[r2SCAN] Ca3SbBr3 (space group Pm-3m) (remark: doubtful: two programs disagree under PBEsol): mean lattice thermal conductivity at 300 K = 2.354 W/(m K), mean lattice thermal conductivity at 300 K with a single isotope of each element = 2.383 W/(m K)
[PBEsol] ZrTiHf2O8 (space group Immm) (remark: doubtful: two programs disagree under PBEsol): mean lattice thermal conductivity at 300 K = 7.533 W/(m K), mean lattice thermal conductivity at 300 K with a single isotope of each element = 7.560 W/(m K)
[PET-OMat-S+D3(BJ) (machine-learned potential)] AlB4N5 (space group Imm2), -1% biaxial strain in the (001) plane: mean lattice thermal conductivity at 300 K = 185.3 W/(m K), mean lattice thermal conductivity at 300 K with a single isotope of each element = 210.1 W/(m K)
[r2SCAN] NaKTa2S4 (space group P-3m1): mean lattice thermal conductivity at 300 K = 16.55 W/(m K), lattice thermal conductivity across the c axis at 300 K = 23.09 W/(m K), lattice thermal conductivity along the c axis at 300 K = 3.484 W/(m K), mean lattice thermal conductivity at 300 K with a single isotope of each element = 16.76 W/(m K)
[PET-MAD-S 1.6 (machine-learned potential)] wurtzite CdSe: mean lattice thermal conductivity at 300 K = 7.361 W/(m K), lattice thermal conductivity across the c axis at 300 K = 6.899 W/(m K), lattice thermal conductivity along the c axis at 300 K = 8.283 W/(m K), mean lattice thermal conductivity at 300 K with a single isotope of each element = 7.528 W/(m K) [observed: thermal conductivity 0.09 W/(cm K) (wurtzite, 300 K), thermal conductivity 6.2 W/(m K) (hexagonal, point group 6mm, single crystal, in the basal plane, 293 K), thermal conductivity 6.9 W/(m K) (hexagonal, single crystal, along c)]
[PET-OMat-S (machine-learned potential)] Mg2SiO4 (space group Fd-3m): mean lattice thermal conductivity at 300 K = 28.55 W/(m K), mean lattice thermal conductivity at 300 K with a single isotope of each element = 29.36 W/(m K) [observed: Mg2SiO4 (forsterite, Pnma): thermal conductivity 5.12 W/(m K) (average over directions)]
[PET-OMat-S (machine-learned potential)] zinc-blende InSb (space group F-43m), +4.5% biaxial strain parallel to (111): mean lattice thermal conductivity at 300 K = 7.635 W/(m K), lattice thermal conductivity across the c axis at 300 K = 7.835 W/(m K), lattice thermal conductivity along the c axis at 300 K = 7.235 W/(m K), mean lattice thermal conductivity at 300 K with a single isotope of each element = 7.662 W/(m K) [observed: unstrained InSb (F-43m): thermal conductivity 15.5 W/(m K); unstrained InSb (zincblende, F-43m): thermal conductivity 18 W/(m K) (298 K)]
[PBEsol] MgLa2SiO6 (space group R-3) (remark: doubtful: two programs disagree under PBEsol): mean lattice thermal conductivity at 300 K = 4.036 W/(m K), lattice thermal conductivity across the c axis at 300 K = 3.700 W/(m K), lattice thermal conductivity along the c axis at 300 K = 4.707 W/(m K), mean lattice thermal conductivity at 300 K with a single isotope of each element = 4.063 W/(m K)
[PBEsol] Mg2Hg2ZnTe5 (space group R3m) (remark: doubtful): mean lattice thermal conductivity at 300 K = 1.705 W/(m K), lattice thermal conductivity across the c axis at 300 K = 2.036 W/(m K), lattice thermal conductivity along the c axis at 300 K = 1.041 W/(m K), mean lattice thermal conductivity at 300 K with a single isotope of each element = 1.720 W/(m K)
[r2SCAN] Sc2InYN4 (space group Cmmm) (remark: doubtful): mean lattice thermal conductivity at 300 K = 8.012 W/(m K), mean lattice thermal conductivity at 300 K with a single isotope of each element = 8.015 W/(m K)
[PET-OMat-S (machine-learned potential)] Ca2SnO4 (space group Pbam): mean lattice thermal conductivity at 300 K = 8.179 W/(m K), mean lattice thermal conductivity at 300 K with a single isotope of each element = 8.290 W/(m K)
[PET-MAD-S 1.6 (machine-learned potential)] wurtzite BeS, -1% biaxial strain parallel to (0001): mean lattice thermal conductivity at 300 K = 144.5 W/(m K), lattice thermal conductivity across the c axis at 300 K = 151.7 W/(m K), lattice thermal conductivity along the c axis at 300 K = 130.1 W/(m K), mean lattice thermal conductivity at 300 K with a single isotope of each element = 155.8 W/(m K)